We ran LDA on monolayer α-In$_{2}$Se$_{3}$-type In$_{2}$SSe$_{2}$ whose planes run S, In, Se, In, Se from the bottom (the polar form is the one with its fourfold metal below, in a form with sixfold metals and the middle anion off-centre, on its own relaxed lattice) (remark: not checked against measurements) and found that its ΔE relative to the polar phase is -80.75 meV per 5-atom cell.